Simulation summary

SiC (F-43m, no. 216), germanium on the silicon sublattice at the Si-core Lomer dislocation, Burgers vector 1/2⟨110⟩, line along ⟨110⟩, glide plane (001), core structure: 5/7 ring, one defect per 12.3 Å of line
functional: r2SCAN
remark: this method missed its lab check in Si; the crystal between the cell's cores is strongly sheared
binding energy to the dislocation (positive = attractive) at a Fermi level 0.34 eV above the VBM: 0.44 eV
binding energy to the dislocation (positive = attractive) at a Fermi level 1.66 eV above the VBM: 0.44 eV